{"compound": "rearranged form of bare β-Si3N4(0001)", "system": "one impact of a neutral 35 eV Ar atom, incident along the normal, aimed at a point 0.1 Å from the highest atom, which is N, on a line that passes 0.10 Å from N at the top and 1.47 Å from Si 0.6 Å below the top, slab at 0 K, at the moment of the greatest force on the projectile", "method": "r²SCAN molecular dynamics", "remark": "one trajectory, not a mean", "F_net on the projectile [eV/Å]": 21.4, "rNN(projectile–N) [angstrom]": 1.55, "kinetic energy carried by the projectile [eV]": 22.46}